gas-phase electron-impact dissociative ionization AlHCl2 + e⁻ → H⁺ + AlCl2 + 2e⁻; r²SCAN-D4//ωB97X-D3(BJ) (remark: not checked against measurements); thermochemical onset at 0 K 16.99 eV
amorphous-phase InGaZnO4, O atom (bonded to 2 In and 2 Ga at 2.06 to 2.42 Å), non-defective cell, melt-quench realization 1; r²SCAN with semicore states (remark: such values missed their lab check; a learned potential made the glass); ¹⁷O C_Q 3.49 MHz
HfCp(NMe2)3 adsorbed on β-Si3N4(0001) with 6.0 OH and 6.0 NH per nm², coverage 0.67 per nm², reacted: HfC11H24N3 (with H from the surface, on O); HSE06-D3//r²SCAN+rVV10 (remark: not checked against measurements; the surface is metastable, as it has a lower form; other products may be lower); reactive adsorption energy relative to the gas-phase molecule (negative = exothermic) -1.45 eV
gaseous CF2BrI⁻, doublet, anion of: bromodifluoroiodomethane; ωB97X-D3(BJ); centre-to-ligand C–F distance 1.345 Å; C–Br distance 2.032 Å; C–I distance 2.719 Å; angle between the C–Br and C–F bonds 107 degrees; angle between the C–Br and C–I bonds 121 degrees; F–C–F interatomic angle 106 degrees